Simulation summary

Ga3InMg12 in P4/mmm, #123 by r2SCAN => interband ε2 (0.5 eV) 56, interband ε2 (0.75 eV) 31, interband ε2 (1 eV) 38, interband ε2 (1.25 eV) 49, interband ε2 (1.5 eV) 39, interband ε2 (2 eV) 17
Ag2PdSc in F-43m, #216 by r2SCAN => interband ε2 (3 eV) 12, interband ε2 (5 eV) 5.2
Ca5Te6Y in C2/m, #12 by r2SCAN+rVV10 => interband ε2 (0.5 eV) 0.40, interband ε2 (0.75 eV) 0.12, interband ε2 (1 eV) 0.04, interband ε2 (1.25 eV) 0.18, interband ε2 (1.5 eV) 0.28, interband ε2 (2 eV) 0.26
CrNiTi2 in P4/mmm, #123 by r2SCAN => interband ε2 (3 eV) 24, interband ε2 (5 eV) 9.7